DFT results

At the MACE-MPA-0 (machine-learned potential) level, YAl<sub>3</sub>O<sub>6</sub> [C2/m] shows a volume of 11.7 Å³/atom.
According to PBE+D4, CdZn<sub>3</sub>SO<sub>3</sub> [Pm] has a calculated smallest direct gap of 0.315 eV.
According to PBEsol, In<sub>2</sub>NP [P3m1] has a volume of 20.1 Å³/atom.
According to PET-MAD-S 1.6 (machine-learned potential), Zn<sub>5</sub>HgSe<sub>2</sub>Te<sub>4</sub> [P3m1] (remark: without LO-TO splitting) has a highest zone-center phonon of 227 cm-1.